According to DFT-LDA, C14H3F4 (P-6, hexagonal) (compare: mixture) has a volume V calculated within the local density approximation (LDA) of 9.39 A^3/atom and an E_f (LDA) of -0.587 eV atom⁻¹.